CaCoO3 (space group P21/m, monoclinic) was studied in r²SCAN+U, where its Bader volume averaged over Ca sites equals 10.3 Å3, its Bader volume averaged over Co sites equals 6.9 Å3 and its Bader volume averaged over O sites equals 10.9 Å3.
Within r²SCAN+rVV10, C14H20N2O10 (space group P-1, triclinic) is found to have a Bader volume averaged over C sites of 7.7 Å3, a Bader volume averaged over H sites of 4.2 Å3, a Bader volume averaged over O sites of 17.1 Å3 and a Bader volume averaged over N sites of 9.9 Å3.
Within r²SCAN+rVV10, ErPuI6 (space group R-3, rhombohedral) is found to have a Bader volume averaged over Er sites of 16.4 Å3, a Bader volume averaged over Pu sites of 22.9 Å3 and a Bader volume averaged over I sites of 48.5 Å3.
Mg6Zn5 (space group C2/m, monoclinic) was studied in DFT (r2SCAN), where its Bader volume averaged over Mg sites equals 7.4 Å3 and its Bader volume averaged over Zn sites equals 31.8 Å3.
SnW(PO4)2 (space group C2/m, monoclinic) was studied in r²SCAN+U, where its Bader volume averaged over Sn sites equals 20.6 Å3, its Bader volume averaged over W sites equals 11.1 Å3, its Bader volume averaged over P sites equals 2.9 Å3 and its Bader volume averaged over O sites equals 15.2 Å3.
Within DFT (r2SCAN), Y5IrSe4 (space group I4/mmm, tetragonal) is found to have a Bader volume averaged over Y sites of 15.9 Å3, a Bader volume averaged over Ir sites of 34.7 Å3 and a Bader volume averaged over Se sites of 31.6 Å3.
Within DFT (r2SCAN), TiCuGa (space group Immm) is found to have a Bader volume averaged over Ti sites of 11.0 Å3, a Bader volume averaged over Cu sites of 15.2 Å3 and a Bader volume averaged over Ga sites of 16.9 Å3.
Within DFT (r2SCAN), LiAlO2 (space group I41/amd) is found to have a Bader volume averaged over Li sites of 2.6 Å3, a Bader volume averaged over Al sites of 3.2 Å3 and a Bader volume averaged over O sites of 12.7 Å3.
Ca5As2 (space group P-1, triclinic) was studied in r²SCAN+rVV10, where its Bader volume averaged over Ca sites equals 20.3 Å3 and its Bader volume averaged over As sites equals 46.2 Å3.
CrFe3 (space group Pm-3n, cubic) was studied in DFT (r2SCAN), where its Bader volume averaged over Cr sites equals 11.4 Å3 and its Bader volume averaged over Fe sites equals 12.4 Å3.
CoRh2Pt3 (space group P21/m, monoclinic) was studied in DFT (r2SCAN), where its Bader volume averaged over Co sites equals 10.0 Å3, its Bader volume averaged over Rh sites equals 13.8 Å3 and its Bader volume averaged over Pt sites equals 16.0 Å3.
Within DFT (r2SCAN), Hf2O (space group Pnnm) is found to have a Bader volume averaged over Hf sites of 17.8 Å3 and a Bader volume averaged over O sites of 10.1 Å3.
Within DFT (r2SCAN), A15 Ti3Pd is found to have a Bader volume averaged over Ti sites of 13.0 Å3 and a Bader volume averaged over Pd sites of 25.5 Å3.
Within r²SCAN+rVV10, C18H20B2F6MnN12Sb (space group P-1, triclinic) is found to have a Bader volume averaged over F sites of 16.5 Å3.
Within DFT (r2SCAN), CaZn4 (space group I4/mmm, tetragonal) is found to have a Bader volume averaged over Ca sites of 14.5 Å3 and a Bader volume averaged over Zn sites of 19.5 Å3.
Within DFT (r2SCAN), CsBiF4 (space group Cmcm) is found to have a Bader volume averaged over Cs sites of 38.0 Å3, a Bader volume averaged over Bi sites of 18.3 Å3 and a Bader volume averaged over F sites of 18.6 Å3.